Calculated properties

Formula, Space group, Case, Method, Theoretical band gap [eV]
barite (BaSO4), -, "(001) face, d_slab = 3.6 Å", HSE12, 6.40
Au4Al3, I4/mmm, "(110) face, d_slab = 4.9 Å", HSE, 0.00